Simulation summary

| compound | symmetry | system | theory | result | lab value |
|---|---|---|---|---|---|
| NaCsSi2O5 | Pna2_1, orthorhombic | - | DFT-r2SCAN | density 3.43 g cm⁻³; decomposition energy (negative if stable) -13 meV atom⁻¹; E_coh 5.55 eV per atom | - |
| Ta3Pd2 | I4/mmm | - | DFT-PBEsol | density 15.32 g cm⁻³; decomposition energy (negative if stable) 2 meV atom⁻¹; density of states at the Fermi level 0.71 per eV per atom | - |
| La4FeSi5O18 | Pm | - | DFT-r2SCAN | density 4.25 g cm⁻³; decomposition energy (negative if stable) 86 meV atom⁻¹; E_coh 6.52 eV per atom | - |
| ordered In1.5Ga0.5O3 | R-3, rhombohedral | no spin | DFT-r2SCAN | density 6.94 g cm⁻³; E_coh 4.60 eV per atom | - |
| AlGaAsP | R3m, rhombohedral | - | r2SCAN+rVV10 | density 3.92 g cm⁻³; decomposition energy (negative if stable) 15 meV atom⁻¹; E_coh 3.92 eV per atom | - |
| Y2InAl2 | Cmmm | - | r2SCAN+rVV10 | density 5.04 g cm⁻³; decomposition energy (negative if stable) 26 meV atom⁻¹; E_coh 4.34 eV per atom; density of states at the Fermi level 0.52 per eV per atom | - |
| ordered Mg1.5Hg0.5Rh | P-3m1, trigonal | - | DFT-r2SCAN | density 8.25 g cm⁻³; decomposition energy (negative if stable) 37 meV atom⁻¹; E_coh 3.15 eV per atom; density of states at the Fermi level 0.59 per eV per atom | - |
| ScWN3 | R3c | - | DFT-r2SCAN | density 7.79 g cm⁻³; decomposition energy (negative if stable) 50 meV atom⁻¹; E_coh 6.37 eV per atom | - |
| SnCsSbTe3 | P2_1/m, monoclinic | - | r2SCAN+rVV10 | density 5.26 g cm⁻³; decomposition energy (negative if stable) 6 meV atom⁻¹; E_coh 2.95 eV per atom | - |
| TlAgHgSe3 | Cm | - | DFT-HSE06 | density 7.05 g cm⁻³; decomposition energy (negative if stable) 7 meV atom⁻¹ | - |
| PtRhMn6 | P4/mmm, tetragonal | - | DFT-r2SCAN | density 9.18 g cm⁻³; decomposition energy (negative if stable) 14 meV atom⁻¹; E_coh 4.20 eV per atom; density of states at the Fermi level 0.38 per eV per atom | - |
| Ga4Zn4Hf3 | Immm, orthorhombic | - | DFT-r2SCAN | density 9.94 g cm⁻³; decomposition energy (negative if stable) 114 meV atom⁻¹; E_coh 3.64 eV per atom; density of states at the Fermi level 0.38 per eV per atom | - |
| PtY2Se | R-3m, rhombohedral | - | optB86b-vdW | density 7.77 g cm⁻³; decomposition energy (negative if stable) 55 meV atom⁻¹; density of states at the Fermi level 0.71 per eV per atom | - |
| Hf3Sb | I-4, tetragonal | - | DFT-r2SCAN | density 12.28 g cm⁻³; decomposition energy (negative if stable) -46 meV atom⁻¹; E_coh 5.85 eV per atom; density of states at the Fermi level 0.55 per eV per atom | density = 12.37 g/cm³ (Fe3P type, X-ray density, X-ray powder diffraction) |
| GdSbBr6 | C2, monoclinic | - | r2SCAN+rVV10 | density 4.57 g cm⁻³; decomposition energy (negative if stable) 23 meV atom⁻¹; E_coh 3.36 eV per atom | - |
| lead orthogermanate | P4_2/mbc, tetragonal | - | r2SCAN+rVV10 | density 8.51 g cm⁻³; decomposition energy (negative if stable) 31 meV atom⁻¹; E_coh 4.61 eV per atom | - |
| Mn3Al4 | Immm | - | revTPSS | density 4.96 g cm⁻³; density of states at the Fermi level 0.34 per eV per atom | - |
| Y6Co2Ga | Immm | - | DFT-r2SCAN | density 5.35 g cm⁻³; decomposition energy (negative if stable) 19 meV atom⁻¹; E_coh 4.33 eV per atom; density of states at the Fermi level 0.65 per eV per atom | - |
| zinc-blende cobaltous oxide | - | - | DFT-r2SCAN | density 5.46 g cm⁻³; decomposition energy (negative if stable) 75 meV atom⁻¹; E_coh 4.90 eV per atom | CoO (Fm-3m): cohesive energy = 911.8 kJ/mol (standard enthalpy of atomisation at 298 K); CoO (halite, Fm-3m): density = 6.45 g/cm³ (calculated from molar volume) |
| GaCd2CuS4 | Pmn2_1, orthorhombic | - | DFT-r2SCAN | density 4.63 g cm⁻³; decomposition energy (negative if stable) 19 meV atom⁻¹; E_coh 3.33 eV per atom | - |
| TcCa2N3 | C2/c, monoclinic | - | DFT-r2SCAN | density 4.36 g cm⁻³; decomposition energy (negative if stable) -17 meV atom⁻¹; E_coh 5.02 eV per atom; density of states at the Fermi level 0.12 per eV per atom | - |
| Ag6CaSr8 | R-3, rhombohedral | - | DFT-r2SCAN | density 4.36 g cm⁻³; E_coh 2.49 eV per atom; density of states at the Fermi level 0.646 per eV per atom | - |
| silicon dicarbodiimide | Pn-3m, cubic | - | DFT-r2SCAN | density 1.23 g cm⁻³; decomposition energy (negative if stable) 222 meV atom⁻¹; E_coh 5.79 eV per atom | - |
| Cu2Bi2YO4Se2 | I4/mmm, tetragonal | - | r2SCAN+rVV10 | density 7.78 g cm⁻³; decomposition energy (negative if stable) -61 meV atom⁻¹; E_coh 4.69 eV per atom; density of states at the Fermi level 0.20 per eV per atom | - |
| V3Ga2O8 | Cmce, orthorhombic | - | DFT-r2SCAN | density 5.04 g cm⁻³; decomposition energy (negative if stable) 37 meV atom⁻¹; E_coh 5.67 eV per atom | - |
| 2H-BaNiO3 | P63/mmc | - | DFT-r2SCAN | density 6.13 g cm⁻³; decomposition energy (negative if stable) -106 meV atom⁻¹; E_coh 5.00 eV per atom | - |
| Sn4Rh2Pr | Pnma, orthorhombic | - | DFT-r2SCAN | density 9.05 g cm⁻³; decomposition energy (negative if stable) -14 meV atom⁻¹; density of states at the Fermi level 0.30 per eV per atom | - |
| ZnMg4Ca | P6_3/mmc, hexagonal | - | DFT-r2SCAN | density 2.39 g cm⁻³; decomposition energy (negative if stable) 15 meV atom⁻¹; E_coh 1.83 eV per atom; density of states at the Fermi level 0.42 per eV per atom | - |
| Ti3Ba4O10 | Fmm2, orthorhombic | - | DFT-r2SCAN | density 5.95 g cm⁻³; decomposition energy (negative if stable) 4 meV atom⁻¹; E_coh 6.32 eV per atom | - |
| ZnSiAsP | I212121 | - | DFT-r2SCAN | density 4.11 g cm⁻³; decomposition energy (negative if stable) 8 meV atom⁻¹ | - |
| Bi3AsTe3 | R3m, rhombohedral | - | r2SCAN+rVV10 | density 7.92 g cm⁻³; decomposition energy (negative if stable) 34 meV atom⁻¹; E_coh 2.77 eV per atom | - |
| MgB2C2 | Pnnm, orthorhombic | - | r2SCAN+rVV10 | density 2.55 g cm⁻³; decomposition energy (negative if stable) -108 meV atom⁻¹; E_coh 6.19 eV per atom | - |